Calculated properties

Crystal; Space group; System; Theory; Remark; Isotropic ⁷⁵As hyperfine coupling a [MHz]; Axial ⁷⁵As hyperfine coupling b (A∥ = a + 2b) [MHz]
zinc-blende GaAs; F-43m; Be on Ga's site next to a vacancy of As, charge +1, spin 1/2, about Cs symmetry, nucleus: As with 4 Ga at 2.45 to 2.46 Å, 6.19 Å from the atom with the most spin; PBEsol on HSE06 geometries; "this charge is never the stable one; the isotropic part lacks core polarization; in a test radical the isotropic part was over 25% off the all-electron value"; 28.4; 4.33